Computed values

At the DFT (r2SCAN) level, wurtzite ZnO doped with 58.3% Mg on the cation sites (stress-free, one Mg28Zn20O48 SQS, most favourable unconstrained ferroelectric reversal path identified in a cell of 48 f.u.) (remark: not checked against measurements; its saddle is one of uniform reversal) shows a switching barrier of 29.2 meV per formula unit. At the DFT (r2SCAN) level, ferroelectric HfO2 (space group Pca2_1) doped with aluminum at 12.5% of the cation sites in clusters of neighboring atoms and compensated by vacancies at 3.12% of the oxygen sites (zero stress, Hf28Al4O62 supercell, homogeneous switching via Pbcm with O atoms crossing the cation planes) (remark: not checked against measurements) shows a switching barrier of 187.4 meV per formula unit, an energy of the reversed state relative to the start, with the dopants left in place of 39.8 meV per formula unit and a spontaneous polarization (half the charge switched along c) of 85.1 μC/cm². According to DFT-LDA, wurtzite AlN doped with 16.7% Gd on the cation sites ((0001) film, +3% biaxial strain, Al40Gd8N48 SQS cell, homogeneous polarization switching via the h-BN-like structure) (remark: not checked against measurements) has a switching barrier of 218.9 meV per formula unit and an energy of the reversed state relative to the start, with the dopants left in place of 3.7 meV per formula unit. At the r²SCAN+rVV10 level, the polar Pca2₁ phase of Hf0.5Zr0.5O2 with 6.25 cat.% Y and compensating vacancies on 1.56% of O sites (uniform switching through the tetragonal structure, (111) film, ε_biax = 0%, one quasirandom Hf15Zr15Y2O63 cell) (remark: not checked against measurements) shows a switching barrier of 48.5 meV per formula unit, an energy of the reversed state relative to the start, with the dopants left in place of 16.6 meV per formula unit, a spontaneous polarization (half the charge switched along c) of 48.8 μC/cm² and a spontaneous polarization (normal to the film) of 28.4 μC/cm².